compound, system, method, remark, result
Si(100)-(2×1) surface with every surface dimer terminated by one H per atom, "etch step H2O2(g) → H2O (near the surface, with no covalent bond to it) + O (on its neighbour Si), with the surface's Si-Si parted (the first reaction of H2O2 near the C-Si dimer bond of (*Si)2(*SiH)CH; C in place of the reacting Si atom), surface area of 1.18 nm² per cell", HSE06-D3(BJ)//r2SCAN+rVV10 with a ωB97M-V cluster correction, not checked against measurements, adsorption energy before reaction (negative if bound) -0.37 eV; reaction energy (from the separated reactants to the product) -2.02 eV
amorphous SiO2 surface bearing 4.1 OH groups per nm², "reaction O-SiCl3* + H2O → O-SiCl2(OH)* + HCl (co-reactant's ligand exchange; following O-H* + SiCl4 → O-SiCl3* + HCl; the grafted Si is bonded to one O of the surface), A = 1.45 nm² per surface cell", RPBE//r2SCAN+rVV10, not checked against measurements; one patch of a glass that a learned potential made, "adsorption energy before reaction (negative if bound) -0.30 eV; reaction energy (from the separated reactants to the separated products) -0.07 eV; reaction energy (from the separated reactants to the separated products, at the best site found) -0.24 eV; reaction energy (from the separated reactants to the adsorbed products, before desorption) -0.10 eV; desorption energy of the gaseous product 0.03 eV"